Formula & Space group & System & Functional & Remark & Result \\
\hline
Ga₂BAs₂Sb & Imm2 & - & PET-MAD-S 1.6 (machine-learned potential) & without LO-TO splitting & highest-frequency Γ mode without LO–TO splitting 583 cm⁻¹ \\
Cs₃ZnH₅ & I4/mcm & point defect Au_Zn, substituted fraction x = 1/4 & r²SCAN+D3(BJ) & - & net spin magnetisation per cell 1 μ_B; maximum local spin moment 0.172 μ_B \\
MnFe₃(0001) surface & P6₃/mmc & 3.9 Å thick & HSE06 hybrid DFT & doubtful & work function φ 4.36 eV \\
CaPtAl(010) surface & Pbcm & 7.5 Å thick & DFT (PBEsol) & - & work function φ 3.38 eV \\
Mg5Zn3O8 & I4/mmm & Cd substituting for Mg (site 2 of 2), 1 in 10 & vdW-DF3-opt2 & - & substitution energy E_sub 4.32 eV \\
Ti₄WRu₃(110) surface & P4/mmm & 8.6 Å thick & r²SCAN+rVV10 & - & work function φ 4.74 eV \\
Mg₄YCu₂ & R-3m & neutral point defect Cᵢ, 28-atom host supercell & r²SCAN+SOC & - & density of states within about 0.4 eV of the Fermi energy 0.358 states/eV per atom \\
Mg₁₄InSn & P4/mmm & point defect Ga_Mg (site 2 of 5), substituted fraction x = 1/28 & DFT (PBEsol) & - & density of states within about 0.4 eV of the Fermi energy 0.404 states/eV per atom \\